Computed values

[DFT (PBEsol)] monoclinic Sr2NbSbO7 in Cm, monoclinic (remark: doubtful: the cell and its end members may not have kept one structure): mixing energy relative to Sr2Nb2O7 and Sr2Sb2O7 in the Cmc21 structure = -13.14 meV atom⁻¹
[r2SCAN meta-GGA] monoclinic Sr4NbSb3O14 in Cm, monoclinic (remark: doubtful: the cell and its end members may not have kept one structure): mixing energy relative to Sr2Nb2O7 and Sr2Sb2O7 in the Cmc21 structure = -6.742 meV atom⁻¹